Computed values

| compound | theory | result |
|---|---|---|
| cubic ScNiBi(110) on top of tetragonal Ga<sub>2</sub>AsP(112) [zincblende (110)] | r2SCAN+rVV10 with HSE06 band edges | VBO (ScNiBi relative to Ga<sub>2</sub>AsP) 0.80 eV; CBO (ScNiBi relative to Ga<sub>2</sub>AsP) -0.75 eV |
| orthorhombic Sr<sub>3</sub>As<sub>4</sub>(010) on top of cubic Si(100) | r2SCAN+rVV10 with HSE06 band edges | VBO (Sr<sub>3</sub>As<sub>4</sub> relative to Si) -0.14 eV; CBO (Sr<sub>3</sub>As<sub>4</sub> relative to Si) -0.12 eV |